Computed values

Within r2SCAN, the (121) surface of MgAl2S4 (Pnma) is found to have a specific surface energy of 0.62 J m-2.
The (231) surface of V2Cr3Si3 (Ibam) was studied in r2SCAN, where its specific surface energy equals 2.14 J m-2.
A (211) slab of SnGa<sub>4</sub>Sb<sub>2</sub>S (I-42m) was studied in r2SCAN+rVV10, where its specific surface energy equals 0.68 J m-2.
Within r2SCAN, a (100) slab of GaMo<sub>6</sub>Ge (Pm-3) is found to have a specific surface energy of 2.66 J m-2.